Computed values

According to HSE06 hybrid DFT, AlGaSe5 [I-4] (at 1.5 GPa) has a calculated E_g (direct) of 2.468 eV.
According to vdW-DF3-opt1, alpha-CaF2 has a calculated E_g (direct) of 7.481 eV. Measurements on CaF2 (Fm-3m) find a smallest direct gap of 11.7 eV (fluorite, single crystal, Γ15-Γ1 interband transition, above exciton peak, reflection spectra).